First-principles data

hexagonal RbK5AsBi [P-6m2] / DFT-HSE06 / energy of mixing from K6AsBi and Rb6AsBi in the P-6m2 structure: 17.2 meV/atom